DFT results

| Formula | Case | Functional | Remark | Result |
|---|---|---|---|---|
| hydroxylated m-HfO₂(-111) with terminal and bridging OH coverages of 2.3 and 2.3 nm⁻² | surface O atom (bonded to Hf, and to V of the adsorbate; accepting an H bond from O; level with the adsorbate-free surface's top heavy atom) beside the adsorbed product of the step O-H* + VO(OiPr)3 → O-VO(OiPr)2* + iPrOH, coverage 0.76 per nm² | r2SCAN on r2SCAN+rVV10 geometries | the product may have lower forms | atoms-in-molecules (AIM) charge on O in the ground state -1.07 e; Bader charge of O with the core hole (hole charge included) -0.69 e |
| hexagonal GeO₂ | hydrogen–aluminum complex (Hᵢ–Al_Ge), charge 0 | r2SCAN | - | O Bader charge (one atom, 4.0 Å from the defect center) -1.26 e; Ge Bader charge (one atom, 4.1 Å from the defect center) 2.51 e |